DFT results

rev-vdW-DF2 gives monoclinic Y₂HfZrN₂O₄ (#5) (remark: doubtful: it includes the strain energy of another functional's geometry) a ΔE_f of -3.01 eV atom⁻¹.
SevenNet-l3i5 (machine-learned potential) predicts that monoclinic Ru₆Zn₄SiGe (#12) has a ΔE_f of -0.13 eV atom⁻¹.
r2SCAN meta-GGA predicts that monoclinic Y₂PdSn₃ (#8) (lattice parameters set to Ca₂PdSn₃ values) has a Drude ħω_p (rms average over x, y and z) of 3.011 eV and a (ρλ)_avg over directions of 25.07 10⁻¹⁶ Ω m².
TPSS predicts that orthorhombic V₅Ge (#65) (remark: doubtful: it includes the strain energy of another functional's geometry) has a ΔE_f of -0.22 eV atom⁻¹.